{"formula": "BiMnCrO6", "sg": "P4_2nm, #102", "xc": "r2SCAN+U", "total magnetic moment per atom [μ_B/atom]": 0.00}
{"formula": "Ba6MgZn5", "sg": "Cmmm, #65", "xc": "r2SCAN", "EFG tensor eigenvalue V_zz for Mg [×10²¹ V/m²]": -0.18, "(V_xx − V_yy)/V_zz at the Mg site": 0.93, "magnitude of e²qQ/h at the Mg site [MHz]": 0.885, "highest ν_NQR(Mg) [MHz]": 0.237}
{"formula": "Pt2CuGe", "sg": "P4/mmm, #123", "xc": "r2SCAN", "unscreened plasma energy of the conduction electrons [eV]": 6.08, "lowest of the three principal unscreened plasma energies [eV]": 5.04, "position of the lowest plasmon resonance [eV]": 15.72, "solar energy absorption of an opaque layer [%]": 43, "luminous transmittance T_lum for a 10 nm thin film [%]": 23, "hyperbolic bandwidth [eV]": 0.00}
{"formula": "Hf2NbGa", "sg": "P4/mmm", "xc": "r2SCAN", "reflectance trough wavelength [nm]": 560, "reflectance at the dip [%]": 47}
{"formula": "Ti4PdCu", "sg": "Cmmm, #65", "xc": "r2SCAN", "atomic volume [Å^3/atom]": 15.7}
{"formula": "NaBaCeCl6", "sg": "P-31c, #163", "xc": "r2SCAN+U", "E_f [eV atom⁻¹]": -2.60}
{"formula": "V2Se3", "sg": "P-1, #2", "xc": "r2SCAN", "elastic constant C24 [GPa]": 2.8, "elastic constant C25 [GPa]": 2.4, "elastic constant C26 [GPa]": 0.4, "elastic constant C34 [GPa]": 2.6, "elastic constant C35 [GPa]": 0.2, "elastic constant C36 [GPa]": -3.1}
{"formula": "AlNSCl3", "sg": "P2_1/c, #14", "xc": "r2SCAN+rVV10", "EFG tensor eigenvalue V_zz for Al [×10²¹ V/m²]": 1.91, "(V_xx − V_yy)/V_zz at the Al site": 0.65, "magnitude of e²qQ/h at the Al site [MHz]": 6.75, "highest ν_NQR(Al) [MHz]": 1.89, "EFG tensor eigenvalue V_zz for N [×10²¹ V/m²]": 5.44, "(V_xx − V_yy)/V_zz at the N site": 0.11}